Computed values

[B3LYP-D4/C-PCM] first intermediate along the Si–N bond-breaking pathway for SiF3-N(SiH3)2 (SiN_x cluster model) + H3PO4 in water, 6 further explicit waters, etchant at 1 mol/L, associative path; at this point: adduct: Si(central)–N(leaving) bond length = 1.735 Å, d(Si–O) of the new bond = 1.688 Å, ∠(new bond, bond to LG) = 121 degrees
[r2SCAN-D4/SMD//B3LYP-D4] oxidation of the Ge–Si bond in SiGe (modeled by the cluster Ge(OH)3-SiH3) by H2O2 combined with HCl in aqueous solution, 3 additional explicit water molecules, 1 M preassociated etchant, stepwise oxidation (remark: this method missed its lab check): Gibbs energy ΔG of the post-reactive complex relative to the reactants at infinite separation (25 °C) = -435.0 kJ/mol
[rev-vdW-DF2] bare (110)-oriented RuO2 surface, ordered monolayer of the carboxylic acid C19H38O2 (R-COOH → RCOO* + H*, R = octadecyl, H* on a surface anion) (remark: this kind of calculation missed its lab check; r2SCAN+rVV10's magnetism here may be an artefact; at one density or more, not every molecule is bonded to the surface; at one density or more, protons moved, so the layer isn't quite the equation's product; at one density or more, without spin, though the layer may be magnetic): most stable coverage by energy per molecule (among 2.55, 3.4 and 5.1) = 2.55 molecules/nm²
[binary-encounter-Bethe (BEB) theory on G0W0 levels//ωB97X-D3(BJ)] gaseous GeHMe2Cl, name: chlorodimethylgermane (remark: not checked against measurements): electron-impact TICS at 100 eV = 13.1 Å², electron-impact TICS at 200 eV = 9.97 Å², electron-impact TICS at 500 eV = 5.67 Å², electron-impact TICS at 1000 eV = 3.39 Å²